Calculated properties

compound	case	theory	remark	Bader charge of Al (ground state) [e]	gain of electrons on the atom with a core hole (in the bands within about 1 eV of the Fermi level)
m-HfO2(010) with TiN(001) top and bottom electrodes	added Al atom (bonded to 5 O at 1.77 to 2.02 Å; 3.3 Å into the monoclinic HfO2(010) from the electrode's outer plane) at Al on Hf's site (3.3 Å into the monoclinic HfO2(010) from the electrode's outer plane) in a stack	DFT (r2SCAN)	one small model of the interface; the stack has a lower, rebuilt form	2.59	0.05